DFT results

According to scalar-relativistic r2SCAN, an isolated pair of neutral As and Cd atoms (lowest electronic state found, spin-unrestricted) has a mean-square total spin ⟨S²⟩ at a distance of 1.3 Å of 0.75, a mean-square total spin ⟨S²⟩ at a distance of 1.4 Å of 0.75, a mean-square total spin ⟨S²⟩ at a distance of 1.5 Å of 0.75, a mean-square total spin ⟨S²⟩ at a distance of 1.6 Å of 0.76, a mean-square total spin ⟨S²⟩ at a distance of 1.8 Å of 0.76 and a mean-square total spin ⟨S²⟩ at a distance of 2 Å of 0.76.

At the scalar-relativistic r2SCAN level, an isolated pair of neutral Si and Sb atoms (lowest electronic state found, spin-unrestricted) shows a mean-square total spin ⟨S²⟩ at a distance of 2.2 Å of 0.76.

According to scalar-relativistic r2SCAN, a single gas-phase pair of neutral Zn and I atoms (lowest state identified, spin-unrestricted SCF) has a mean-square total spin ⟨S²⟩ at a distance of 2.2 Å of 0.75 and a mean-square total spin ⟨S²⟩ at a distance of 2.4 Å of 0.76.

According to scalar-relativistic r2SCAN, a single gas-phase pair of neutral Mo and Pd atoms (lowest state identified, spin-unrestricted SCF) has a mean-square total spin ⟨S²⟩ at a distance of 2.2 Å of 6.43.

According to scalar-relativistic r2SCAN, an isolated pair of neutral Li and Ba atoms (lowest electronic state found, spin-unrestricted) has a mean-square total spin ⟨S²⟩ at a distance of 2.4 Å of 3.75, a mean-square total spin ⟨S²⟩ at a distance of 2.6 Å of 1.09, a mean-square total spin ⟨S²⟩ at a distance of 2.8 Å of 1.08 and a mean-square total spin ⟨S²⟩ at a distance of 3 Å of 1.09.

At the scalar-relativistic r2SCAN level, a homonuclear pair of neutral lanthanum atoms in isolation (lowest state identified, spin-unrestricted SCF) shows a mean-square total spin ⟨S²⟩ at a distance of 2.4 Å of 0.21 and a mean-square total spin ⟨S²⟩ at a distance of 2.6 Å of 12.01.

According to scalar-relativistic r2SCAN, a single gas-phase pair of neutral Fe and Pd atoms (lowest state identified, spin-unrestricted SCF) has a mean-square total spin ⟨S²⟩ at a distance of 0.7 Å of 2.07, a mean-square total spin ⟨S²⟩ at a distance of 0.8 Å of 2.10, a mean-square total spin ⟨S²⟩ at a distance of 0.9 Å of 2.12, a mean-square total spin ⟨S²⟩ at a distance of 1 Å of 2.13, a mean-square total spin ⟨S²⟩ at a distance of 1.1 Å of 2.15 and a mean-square total spin ⟨S²⟩ at a distance of 1.2 Å of 2.01.

According to scalar-relativistic r2SCAN, a single gas-phase pair of neutral Rb and Y atoms (lowest state identified, spin-unrestricted SCF) has a mean-square total spin ⟨S²⟩ at a distance of 0.7 Å of 0.00, a mean-square total spin ⟨S²⟩ at a distance of 0.8 Å of 0.00, a mean-square total spin ⟨S²⟩ at a distance of 0.9 Å of 2.01, a mean-square total spin ⟨S²⟩ at a distance of 1 Å of 0.00, a mean-square total spin ⟨S²⟩ at a distance of 1.1 Å of 0.00 and a mean-square total spin ⟨S²⟩ at a distance of 1.2 Å of 1.01.

According to scalar-relativistic r2SCAN, a single gas-phase pair of neutral Xe and Cs atoms (lowest state identified, spin-unrestricted SCF) has a mean-square total spin ⟨S²⟩ at a distance of 0.35 Å of 3.76, a mean-square total spin ⟨S²⟩ at a distance of 0.4 Å of 0.75, a mean-square total spin ⟨S²⟩ at a distance of 0.45 Å of 0.75, a mean-square total spin ⟨S²⟩ at a distance of 0.5 Å of 0.75, a mean-square total spin ⟨S²⟩ at a distance of 0.6 Å of 3.76 and a mean-square total spin ⟨S²⟩ at a distance of 0.7 Å of 0.75.

At the scalar-relativistic r2SCAN level, a single gas-phase pair of neutral Si and Sc atoms (lowest state identified, spin-unrestricted SCF) shows a mean-square total spin ⟨S²⟩ at a distance of 1 Å of 0.80, a mean-square total spin ⟨S²⟩ at a distance of 1.1 Å of 0.76, a mean-square total spin ⟨S²⟩ at a distance of 1.2 Å of 0.76, a mean-square total spin ⟨S²⟩ at a distance of 1.3 Å of 0.75, a mean-square total spin ⟨S²⟩ at a distance of 1.4 Å of 0.75 and a mean-square total spin ⟨S²⟩ at a distance of 1.5 Å of 0.75.

According to scalar-relativistic r2SCAN, a single gas-phase pair of neutral Cu and Mo atoms (lowest state identified, spin-unrestricted SCF) has a mean-square total spin ⟨S²⟩ at a distance of 1.3 Å of 3.76, a mean-square total spin ⟨S²⟩ at a distance of 1.4 Å of 8.76, a mean-square total spin ⟨S²⟩ at a distance of 1.5 Å of 8.77, a mean-square total spin ⟨S²⟩ at a distance of 1.6 Å of 8.78, a mean-square total spin ⟨S²⟩ at a distance of 1.8 Å of 8.80 and a mean-square total spin ⟨S²⟩ at a distance of 2 Å of 8.82.

At the scalar-relativistic r2SCAN level, an isolated pair of neutral Nb and In atoms (lowest electronic state found, spin-unrestricted) shows a mean-square total spin ⟨S²⟩ at a distance of 2.4 Å of 12.01.